Calculated properties

According to DFT-LDA, a Zn dopant on an In site (4-fold site) in CaIn5O8 (F-43m) (substitution level 1/20) (remark: doubtful: it includes the strain energy of another functional's geometry) has a substitutional energy of -0.5 eV. At the PET-OMat-S (machine-learned potential) level, a Sb dopant on a Se site (site 1 of 3) in Nb2Mo2S5Se3 (P1) (substitution level 1/6) (remark: doubtful: it includes the strain energy of another functional's geometry) shows a substitutional energy of 1.8 eV. According to r2SCAN meta-GGA, an I dopant on a Se site (site 4 of 6) in Cd5HgSe6 (Cm) (substitution level 1/18) has a substitutional energy of 0.9 eV. At the DFT-LDA level, an As dopant on a Ge site in Ti5Ge2Bi (Fmmm) (substitution level 1/8) (remark: doubtful: it includes the strain energy of another functional's geometry) shows a substitutional energy of -0.9 eV. According to DFT (PBEsol), a Sb dopant on a Hf site (4-fold site) in Hf3Ge2 (P4/mbm) (substitution level 1/18) has a substitutional energy of 2.2 eV. According to HSE06 hybrid DFT, Na substituting for Cd in CdSiP2 (I-42d) (1 in 8) (remark: doubtful: it includes the strain energy of another functional's geometry) has a substitutional energy of 1.4 eV. At the r2SCAN+SOC level, a Si dopant on a B site (next to 3 As and 1 P) in B4NP2As (Cm) (substitution level 1/16) shows a substitutional energy of 3.1 eV. At the OFR2 level, a S dopant on an O site (site 1 of 4) in Sc2PbZrO6 (Pmn2_1) (substitution level 1/24) (remark: doubtful: it includes the strain energy of another functional's geometry) shows a substitutional energy of 3.5 eV. At the r2SCAN+rVV10 level, a Ru dopant on an Ir site in Ca2IrNiO6 (C2/m) (substitution level 1/4) (remark: doubtful: it includes the strain energy of another functional's geometry) shows a substitutional energy of -0.7 eV. At the MS1 level, an I dopant on a Se site in tetradymite-type Bi2Te2Se (substitution level 1/7) (remark: doubtful: it includes the strain energy of another functional's geometry) shows a substitutional energy of 0.6 eV. According to r2SCAN-L, a Pb dopant on a Sb site in Pt5SnSb (P4/mmm) (substitution level 1/4) has a substitutional energy of 0.7 eV. According to rMS-RPBEl, Zr substituting for Ca in CaNi3Si2 (P6/mmm) (1 in 6) (remark: doubtful: it includes the strain energy of another functional's geometry) has a substitutional energy of -0.7 eV. At the r2SCAN meta-GGA level, an O dopant on a F site in Rb2NaTiF6 (Fm-3m) (substitution level 1/24) (remark: doubtful: the cells may differ in a second way, such as a distortion that only some of them made, so their differences needn't come from the stated change) shows a substitutional energy of -0.7 eV. According to DFT (PBEsol), a Co dopant on a Zr site in Zr2Si (I4/mcm) (substitution level 1/16) has a substitutional energy of 2.2 eV. According to MACE-MPA-0 (machine-learned potential), Zn substituting for Co in CoPd3Ni4 (C2/m) (1 in 4) has a substitutional energy of -0.9 eV. At the DFT (PBEsol) level, Br substituting for Se (next to 1 Ag, 2 Al and 1 Sn) in AgAlSnSe4 (Imma) (1 in 16) shows a substitutional energy of -0.4 eV.